- Rb2SeCl4IBr (space group I4mm): HSE06 (remark: doubtful: it includes the strain energy of another functional's geometry) mixing enthalpy with respect to I4/mmm Rb2SeCl4Br2 and I4/mmm Rb2SeCl4I2 3.397 meV per atom